Calculated properties

Ge2N2O (space group Cmc2_1), [001] axis strained uniaxially by -1.5%; vdW-DF-C09; computed energy gap 2.57 eV